When Au$_{2}$SrBa in Amm2 is calculated with DFT-r2SCAN, the interband ε2 (3 eV) is 6.3 and the interband ε2 (5 eV) is 5.3. We ran DFT-r2SCAN on V$_{3}$GeN in Cmcm and found that its bulk modulus is 210 GPa. We ran r2SCAN+rVV10 on C$_{3}$H$_{5}$ClN$_{4}$O$_{4}$ in P2$_{1}$/c and found that its mean Bader basin volume (C) is 6.7 Å³, its mean Bader basin volume (H) is 4.9 Å³, its mean Bader basin volume (O) is 15.7 Å³, its mean Bader basin volume (N) is 10.5 Å³ and its mean Bader basin volume (Cl) is 26.8 Å³. When Mn$_{3}$Ti$_{3}$Ge$_{2}$Si in P$\bar{6}$2m is calculated with DFT-r2SCAN, the electrons per atom (filled shells, Ti 3d) is 3.0, the band centre from the Fermi level (filled shells, Ti 3d) is -1.81 eV, the electrons per atom (filled shells, Mn 3d) is 5.7, the band centre from the Fermi level (filled shells, Mn 3d) is -2.74 eV, the electrons per atom (filled shells, Ge 4s) is 1.4 and the band centre from the Fermi level (filled shells, Ge 4s) is -9.42 eV.